Calculations on α-Si3N4 (+0.8% uniaxial strain along [0001]) with GGA-PBEsol yield a hole mass (harmonic mean over directions) of 1.429 m_e, an energy relative to the unstrained cell of 0.765 meV/atom and a uniaxial stress, positive in tension of 3.035 GPa.

With DFT-LDA, we obtain for Pb2SnI6 in P3m1, trigonal (+1.5% biaxial strain in the (0001) plane) (remark: doubtful) a hole mass (harmonic mean over directions) of 1.039 m_e.

Calculations on Cs2ClI in R-3m, rhombohedral with r²SCAN (remark: doubtful) yield a hole mass (harmonic mean over directions) of 2.086 m_e.

Calculations on Lu4C2TeSe in R3m with r²SCAN+D3(BJ) yield a hole mass (harmonic mean over directions) of 0.607 m_e.

Calculations on Y2GeO5 in C2/c, monoclinic (-1.2% biaxial strain in the (100) plane) with GGA-PBEsol (remark: doubtful) yield a hole mass (harmonic mean over directions) of 2.999 m_e.

Calculations on Zn2SSe in P3m1, trigonal (+1% biaxial strain in the (0001) plane) with GGA-PBEsol yield a hole mass (harmonic mean over directions) of 0.330 m_e, an energy relative to the unstrained cell of 1.598 meV/atom and a mean in-plane stress, positive in tension of 1.378 GPa.

With GGA-PBEsol, we obtain for LaScO3 in C2/m, monoclinic (-0.5% biaxial strain in the (100) plane) a hole mass (harmonic mean over directions) of 1.596 m_e, an energy relative to the unstrained cell of 0.553 meV/atom and a mean in-plane stress, positive in tension of -1.030 GPa.

Calculations on ScInO3 in R3c, rhombohedral (on the lattice of ScBiO3) with PW91 (remark: doubtful) yield a hole mass (harmonic mean over directions) of 0.873 m_e.

With GGA-PBEsol, we obtain for Ba3SeTe2 in P3m1, trigonal (P3m1 order with 31% unlike pairs) a hole mass (harmonic mean over directions) of 0.879 m_e and an energy relative to the P-6m2 order with 38% unlike pairs of -5.862 meV/atom.

Calculations on GeSiO4 in C2 (-0.5% uniaxial strain along [001]) with rSCAN (remark: doubtful) yield a hole mass (harmonic mean over directions) of 4.375 m_e.

Calculations on Al2B3N4P in Imm2, orthorhombic with PW91 (remark: doubtful) yield a hole mass (harmonic mean over directions) of 0.425 m_e.

With GGA-PBE, we obtain for Ga4Al4NP7 in Cm, monoclinic (remark: doubtful: the gap is so narrow that the bands may be inverted) a hole mass (harmonic mean over directions) of 0.257 m_e.

Calculations on Mg2SbCl in R3m, rhombohedral with PBE+D3(BJ) (remark: doubtful) yield a hole mass (harmonic mean over directions) of 0.236 m_e.

With DFT-LDA, we obtain for InGa5P6 in P3m1, trigonal a hole mass (harmonic mean over directions) of 0.267 m_e.

With GGA-PBEsol, we obtain for NaCaP in P-62m, hexagonal a hole mass (harmonic mean over directions) of 0.438 m_e, a shear modulus (Hill average) of 33.24 GPa, a Young's modulus (Hill average) of 80.17 GPa, an elastic constant C11 of 85.25 GPa and an elastic constant C12 of 24.38 GPa.

With PBE+D4, we obtain for AuCu2I3 in P3m1, trigonal (-2.4% uniaxial strain along [11-20]) a hole mass (harmonic mean over directions) of 0.332 m_e, an energy relative to the unstrained cell of 1.445 meV/atom and a uniaxial stress, positive in tension of -0.676 GPa.

Calculations on Zr2SSe3 in P3m1 with r²SCAN+rVV10 yield a hole mass (harmonic mean over directions) of 0.273 m_e.

With GGA-PBEsol, we obtain for La4Ti3O12 in R-3 (-2.25% biaxial strain in the (0001) plane, other dimensions held) (remark: doubtful) a hole mass (harmonic mean over directions) of 1.161 m_e.

Calculations on ZrCl4 in P2/c, monoclinic with GLLB-SC (remark: doubtful) yield a hole mass (harmonic mean over directions) of 1.987 m_e.

Calculations on marcasite-type RuP2 in Pnnm, orthorhombic (+3% uniaxial strain along [100], other dimensions held) with r²SCAN yield a hole mass (harmonic mean over directions) of 0.263 m_e, an energy relative to the unstrained cell of 16.21 meV/atom and a uniaxial stress, positive in tension of 11.76 GPa.

Calculations on Li16Ta2N8O in R-3, rhombohedral with PW91 yield a hole mass (harmonic mean over directions) of 2.865 m_e.

Calculations on Pb2TiSnO6 in Fm-3m with GGA-PBEsol (remark: doubtful) yield a hole mass (harmonic mean over directions) of 1.503 m_e.

With GLLB-SC, we obtain for beta-Na3SbS4 (at 1 GPa) a hole mass (harmonic mean over directions) of 1.048 m_e.

With GGA-PBEsol, we obtain for Ba3SrTa2O9 in P-3m1, trigonal (remark: doubtful) a hole mass (harmonic mean over directions) of 1.618 m_e.

With r²SCAN, we obtain for rhombohedral Ba2BiTaO6 (+1.6% biaxial strain in the (0001) plane) (remark: doubtful) a hole mass (harmonic mean over directions) of 0.428 m_e.

With GGA-PBE, we obtain for In2Al2AsSb3 in Pmm2 (-1.6% biaxial strain in the (100) plane) a hole mass (harmonic mean over directions) of 0.105 m_e.

Calculations on ScCu3Se3 in R-3, rhombohedral (-1.5% biaxial strain in the (0001) plane) with r²SCAN yield a hole mass (harmonic mean over directions) of 0.336 m_e, an energy relative to the unstrained cell of 4.062 meV/atom and a mean in-plane stress, positive in tension of -2.242 GPa.

Calculations on Ti3GeO8 in P3m1, trigonal (-1% biaxial strain in the (11-20) plane) with GFN1-xTB (tight binding) (remark: doubtful: the cells may differ in a second way, such as a distortion that only some of them made, so their differences needn't come from the stated change) yield a hole mass (harmonic mean over directions) of 2.374 m_e, an energy relative to the unstrained cell of -5.138 meV/atom and a mean in-plane stress, positive in tension of 1.077 GPa.

Calculations on Al2PAs in P3m1, trigonal (-3% biaxial strain in the (11-20) plane) with GGA-PBEsol yield a hole mass (harmonic mean over directions) of 0.373 m_e, an energy relative to the unstrained cell of 18.82 meV/atom and a mean in-plane stress, positive in tension of -4.526 GPa.

With r²SCAN, we obtain for InAlO3 in R32, rhombohedral (+0.75% uniaxial strain along [0001]) (remark: doubtful) a hole mass (harmonic mean over directions) of 1.741 m_e.

With DFT-LDA, we obtain for rutile HfO2 in P4_2/mnm, tetragonal (+1.6% biaxial strain in the (001) plane) a hole mass (harmonic mean over directions) of 2.043 m_e, an energy relative to the unstrained cell of 7.039 meV/atom and a mean in-plane stress, positive in tension of 6.111 GPa.

With GLLB-SC, we obtain for KNaH2Te2 in Pm, monoclinic (+2.4% uniaxial strain along [010]) a hole mass (harmonic mean over directions) of 0.828 m_e.